First-principles data

Within HSE06-D3//r²SCAN+rVV10, CH<sub>4</sub> adsorbed on hydroxylated α-quartz SiO<sub>2</sub>(10-10) (7.6 vicinal SiOH nm⁻²) (coverage 0.76 per nm², intact) (remark: the same calculation in r2SCAN+rVV10 missed its lab check) is found to have an E<sub>ads</sub> (negative for stable adsorption) of -0.14 eV.
subsurface interstitial F under the N-terminated ε-TaN(10-11) surface (the most weakly bound atom of an adsorbed layer of 9.5 F atoms/nm² (8 per cell), with the others left on the surface, most stable site 2.15 to 4.3 Å deep) was studied in rev-vdW-DF2 (remark: this method missed its lab check on pure metals), where its energy relative to adsorbed F equals 2.62 eV.